DFT (PBEsol) run on CrTiNbN3 (P-3m1, #164), uniaxial strain ∥ [0001]: +1.2% finished: net moment = 0.4 μB/atom
DFT (PBEsol) run on low quartz (SiO2), uniaxial strain ∥ [0001]: -1.2% finished: mean transverse strain = 0.172 %
DFT (PBE) run on MnSi2 (Fm-3m) finished: density of states within about 0.2 eV of the Fermi level = 0.684 states/eV per atom, mean Fermi velocity = 4.686 10⁵ m/s, spin polarisation near the Fermi level = -32.25 %, largest spin moment on one atom = 1.563 μB, energy relative to the I4/mcm structure = 177.5 meV/atom
DFT (PBE) run on Nd2O2Se (P-3m1, #164) finished: density of states within about 0.2 eV of the Fermi level = 2.274 states/eV per atom, spin polarisation near the Fermi level = 100 %, largest spin moment on one atom = 2.867 μB